DFT results

r²SCAN+rVV10 predicts that TiZrTaSe6 in P3m1 (+1.5% biaxial strain in the (0001) plane) has a N(E) within ~0.2 eV of E_F of 0.379 states/eV per atom, a ΔE vs. the undeformed cell of 4.578 meV per atom and a mean biaxial stress (tension positive) of 2.086 GPa. LDA gives PtPdNi2Si2 in P4mm a N(E) within ~0.2 eV of E_F of 0.147 states/eV per atom. SOGGA predicts that MoAsP in C2/m, No. 12 has a N(E) within ~0.2 eV of E_F of 0.338 states/eV per atom. HSE predicts that cubic perovskite BaMoO3 in Pm-3m, No. 221 (uniaxial strain ε = +1% along [001]) has a N(E) within ~0.2 eV of E_F of 0.321 states/eV per atom, a ΔE vs. the undeformed cell of 0.357 meV per atom and a uniaxial tensile stress (negative in compression) of 1.197 GPa. r²SCAN+rVV10 predicts that PdInSn in P63mc, No. 186 has a N(E) within ~0.2 eV of E_F of 0.347 states/eV per atom. r²SCAN+SOC gives Ti4N3O in Cmmm, No. 65 a N(E) within ~0.2 eV of E_F of 0.380 states/eV per atom. HSE gives full-Heusler YPd2Sn a N(E) within ~0.2 eV of E_F of 0.402 states/eV per atom and an average v_F of 6.443 10⁵ m/s. AM05 predicts that Ta2Ti2Ir3Rh in Fmmm, No. 69 has a N(E) within ~0.2 eV of E_F of 0.956 states/eV per atom. rev-vdW-DF2 predicts that NbMoSe3Te in P3m1, No. 156 (-3% equibiaxial strain in (0001)) has a N(E) within ~0.2 eV of E_F of 0.552 states/eV per atom, a ΔE vs. the undeformed cell of 23.89 meV per atom and a mean biaxial stress (tension positive) of -5.801 GPa. r²SCAN+rVV10 predicts that NbAu2Zn3 in P4/mmm, No. 123 has a N(E) within ~0.2 eV of E_F of 0.383 states/eV per atom. r²SCAN gives InGaSb2 in P2/m, No. 10 (at the lattice parameters of InAuSb2) a N(E) within ~0.2 eV of E_F of 0.526 states/eV per atom. HSE predicts that BaCaZn2Si2 in P-3m1, No. 164 (at the lattice parameters of BaCaZn2Ge2) has a N(E) within ~0.2 eV of E_F of 0.098 states/eV per atom. HSE predicts that LuPd2Ga2 in I4/mmm, No. 139 has a N(E) within ~0.2 eV of E_F of 0.444 states/eV per atom. r²SCAN+D4 gives GaAlO2 in R-3m, No. 166 (uniaxial strain ε = +1.2% along [1-100]) a N(E) within ~0.2 eV of E_F of 0.011 states/eV per atom. r²SCAN predicts that Mo3Ge in P4/mmm, No. 123 has a N(E) within ~0.2 eV of E_F of 0.923 states/eV per atom, an average v_F of 4.198 10⁵ m/s, an orientationally averaged unscreened plasma frequency of 6.172 eV, a free-carrier plasma energy in the ab plane of 6.104 eV, a ħω_p,c of 6.306 eV and a bulk resistivity × MFP, directional mean of 6.815 10⁻¹⁶ Ω m². HISS predicts that Nb2Ru in P-3m1, No. 164 (at 4 GPa) has a N(E) within ~0.2 eV of E_F of 0.284 states/eV per atom.